DFT results

anatase TiO$_2$(001) hydroxylated to 4.7 terminal OH groups/nm², I atom (in HI2OTi; bonded to Ti; accepting an H bond from O; one of 2 alike) of the adsorbed product of the step O-TiI3* + H2O → O-TiI2(OH)* + HI (earlier: TiI4 binds at O-H and loses I as HI), at a coverage of 0.78/nm² | r²SCAN ΔSCF on r²SCAN+rVV10 geometries (remark: its lab check passed, but had no case like this; the real surface's full reconstruction is left out; the product may have lower forms) | core-level I 3d5/2 binding energy (from the vacuum level of the adsorbate-free surface, calibrated to one measured line) 624.54 eV